ordered CdS$_{0.4}$Se$_{0.6}$(100) surface (#5), 14.2 Å film by r2SCAN+rVV10 → surface formation energy 0.85 J m-2
LaAuZn$_2$In(100) surface (#119), 6.5 Å film by HSE06 (remark: doubtful: it includes the strain energy of another functional's geometry) → surface formation energy 0.99 J m-2
YbCeSe$_3$(100) surface (#63), 4.0 Å film by r2SCAN → surface formation energy 0.51 J m-2
MgNiIn(100) surface (#62), 17.0 Å film by MACE-MPA-0 (machine-learned potential) → surface formation energy 0.92 J m-2
Ba$_4$SiCl$_4$(001) surface (#12), 9.7 Å film by r2SCAN+D3(BJ)-ATM → surface formation energy 0.18 J m-2
Mn$_3$Pt$_2$Ni$_5$(110) surface (#47), 4.2 Å film by r2SCAN → surface formation energy 1.82 J m-2
ordered Hf$_{0.5}$Zr$_{0.5}$Pd$_2$In(11$\bar{2}$0) surface (#187), 11.2 Å film by PET-MAD-S 1.6 (machine-learned potential) → surface formation energy 1.58 J m-2
Cd$_5$HgO$_6$(010) surface (#12), 15.0 Å film by PBEsol → surface formation energy 1.35 J m-2
PrCu9Cd2 (P4/mbm), (100) surface, 8.3 Å film by PBEsol → surface formation energy 1.54 J m-2
MoCr$_4$(100) surface (#87), 6.5 Å film by r2SCAN → surface formation energy 3.48 J m-2
CoGa$_2$(010) surface (#70), 8.7 Å film by PBEsol → surface formation energy 1.52 J m-2
BaTiS$_4$(001) surface (#15), 8.3 Å film by r2SCAN+D3(BJ) → surface formation energy 0.42 J m-2